DFT results

[r²SCAN] B substituting for Si at the Σ9 (221)[1-10] symmetric tilt grain boundary in fluorite CoSi2, substituting on the most open Si site, one solute atom per 1.27 nm² (remark: not checked against measurements): segregation energy relative to a substitutional site in bulk CoSi2 (negative = favorable segregation) = -0.09 eV